DFT results

r2SCAN on r2SCAN+rVV10 geometries predicts that the reaction P-O + HBr → P-Br + H-O of one molecule with one P-O bond in P-doped silica glass (PSG, atomic P/Si = 1/8, Si32P4O74 supercell) (attack on the P of an PO4 unit at one 1.6 Å bond chosen for a low saddle point, leaving O shared by 2 P with a bridging angle of 133°) (remark: not checked against measurements; the glass is a bond-switching model) has a pre-reactive complex energy relative to the separated reactants (free molecule and empty glass) of 0.26 eV.
rev-vdW-DF2 on r2SCAN+rVV10 geometries gives the reaction Si-O + NH3 → Si-NH2 + H-O of one molecule with one Si-O bond in amorphous ZrSiO4 (at one 1.67 Å bond picked for a low transition state, with the attacked Si bonded to 4 O, and the leaving O to 1 Si and 2 Zr at angles of 98° and 105° to the bond) (remark: not checked against measurements; a learned potential made the glass; other bonds change too; the search is unsure in glasses with a metal) a pre-reactive complex energy relative to the separated reactants (free molecule and empty glass) of -1.08 eV.